According to DFT (PBEsol), a substitutional Ge impurity at the In site in AlAs₄GaIn₂ [P4̄2m] (1 out of 8) has a computed gap between filled and empty levels of 0.000 eV.

At the WC level, a neutral C vacancy (3-fold site) in C₂SiZr [P6₃mc] (32 atoms per supercell) (remark: doubtful: the moment doesn't fit the electron count, so bands are partly filled on this k-mesh) shows a computed gap between filled and empty levels of 0.000 eV.

At the DFT (PBEsol) level, a neutral H interstitial defect in GaInSb₂ [P3m1] (36 atoms per supercell) shows a computed gap between filled and empty levels of 0.000 eV.

According to DFT (r2SCAN), neutral antisite In on the As sublattice (site 2 of 2) in As₂In₅NP₂ [Cm] (30 atoms per supercell) has a computed gap between filled and empty levels of 0.000 eV.

According to hybrid DFT (HSE06), Ag₂BiO₃ [Pc] has a computed gap between filled and empty levels of 1.401 eV.

At the DFT (PBE) level, a neutral Ni-on-Mn antisite in MnNiTi2O6 [R3] (40-atom cell) shows a computed gap between filled and empty levels of 0.391 eV.

According to DFT (LDA), neutral antisite P on the Al sublattice (next to 4 As) in Al₃As₂BP₂ [P3m1] (32 atoms per supercell) has a computed gap between filled and empty levels of 0.000 eV.

According to DFT (PBE), a substitutional Bi impurity at the Sn site in Si₇Sn [R3m] (1 out of 4) has a computed gap between filled and empty levels of 0.000 eV.

According to DFT (PBEsol), a substitutional P impurity at the S site (site 2 of 3) in S₄Se₄Sn₃Ti [Cm] (12.5% P doping) has a computed gap between filled and empty levels of 0.000 eV.

At the DFT (PBE) level, a substitutional Y impurity at the Sr site (site 1 of 2) in Ba₂MoO₈RuSr₂ [C2] (1 out of 6) shows a computed gap between filled and empty levels of 0.000 eV.

According to DFT (PBE), a neutral N vacancy (site 1 of 8) in GeN₈Si₅ [Pm] (28 atoms per supercell) has a computed gap between filled and empty levels of 0.121 eV.

At the hybrid DFT (HSE06) level, a neutral Si vacancy in Ge5Si [P-3m1] (36-atom cell) (remark: doubtful: the moment doesn't fit the electron count, so bands are partly filled on this k-mesh) shows a computed gap between filled and empty levels of 0.000 eV, a net spin moment of the cell of 2.5 μB and a largest spin moment on one atom of 0.218 μB.